{"compound": "CuPt-ordered In0.5Ga0.5Sb", "space_group": "R3m", "system": "substitutional Pb impurity at the In site, 1/7 substitution", "method": "r²SCAN", "remark": "doubtful", "ΔE_sub [eV]": 0.90}
{"compound": "CdHg2S3", "space_group": "P3m1", "system": "substitutional Cu impurity at the Cd site, 1/4 substitution", "method": "PBEsol", "remark": "doubtful: it includes the strain energy of another functional's geometry", "ΔE_sub [eV]": 1.50}
{"compound": "BaSrTi2O6", "space_group": "P4mm", "system": "N substituting for O (site 3 of 4), 1 in 18", "method": "PBEsol", "ΔE_sub [eV]": 5.19}
{"compound": "BaN2 (barium pernitride)", "space_group": "C2/c", "system": "substitutional Se impurity at the N site, 1/16 substitution", "method": "MACE-MPA-0 (machine-learned potential)", "ΔE_sub [eV]": 0.53}
{"compound": "Mg2SSe", "space_group": "R3m", "system": "Sb substituting for Mg (next to 3 S and 1 Se), 1 in 14", "method": "PBEsol+D3(BJ)", "remark": "doubtful: it includes the strain energy of another functional's geometry", "ΔE_sub [eV]": 3.93}
{"compound": "ordered Sn0.25Si0.75O2", "space_group": "C2", "system": "substitutional Ge impurity at the Si site (site 2 of 2), 1/6 substitution", "method": "SevenNet-0+D3(BJ) (machine-learned potential)", "ΔE_sub [eV]": 3.60}
{"compound": "Mg2Cd", "space_group": "Cmcm", "system": "substitutional Pb impurity at the Mg site (next to 6 Cd and 6 Mg), 1/24 substitution", "method": "r²SCAN", "remark": "doubtful: it includes the strain energy of another functional's geometry", "ΔE_sub [eV]": 0.48}
{"compound": "SbNbS4", "space_group": "P-6m2", "system": "W substituting for Nb, 1 in 4", "method": "LDA", "remark": "doubtful: it includes the strain energy of another functional's geometry", "ΔE_sub [eV]": 0.95}
{"compound": "LaPd2In", "space_group": "P63/mmc", "system": "substitutional Pb impurity at the In site, 1/8 substitution", "method": "PBE", "remark": "doubtful: it includes the strain energy of another functional's geometry", "ΔE_sub [eV]": 0.54}
{"compound": "GeSi2N4", "space_group": "I-42d", "system": "substitutional Al impurity at the Ge site, 1/4 substitution", "method": "PBEsol", "remark": "doubtful: it includes the strain energy of another functional's geometry", "ΔE_sub [eV]": -1.19}
{"compound": "Sc2BiSbSe4Te2", "space_group": "P1", "system": "P substituting for Te (next to 2 Bi and 1 Sb), 1 in 6", "method": "PBE+D3(BJ)", "ΔE_sub [eV]": 0.71}
{"compound": "Sr2ZnN2", "space_group": "I4/mmm", "system": "substitutional Ag impurity at the Zn site, 1/5 substitution", "method": "revPBE+D3(BJ)", "remark": "doubtful: it includes the strain energy of another functional's geometry", "ΔE_sub [eV]": 1.39}
{"compound": "ordered Sn0.2Si0.8C", "space_group": "R3m", "system": "substitutional As impurity at the C site (site 3 of 5), 1/20 substitution", "method": "PBE", "remark": "doubtful", "ΔE_sub [eV]": 2.40}
{"compound": "HfNbO4", "space_group": "P-4m2", "system": "substitutional In impurity at the Hf site, 1/4 substitution", "method": "PET-MAD-S 1.6 (machine-learned potential)", "ΔE_sub [eV]": 4.35}
{"compound": "HfSnSe4", "space_group": "P-3m1", "system": "V substituting for Sn, 1 in 4", "method": "SevenNet-l3i5+D3(BJ) (machine-learned potential)", "ΔE_sub [eV]": -0.62}
{"compound": "WSSe", "space_group": "P-6m2", "system": "substitutional Br impurity at the Se site (site 2 of 2), 1/16 substitution", "method": "LDA", "remark": "doubtful: it includes the strain energy of another functional's geometry", "ΔE_sub [eV]": 0.55}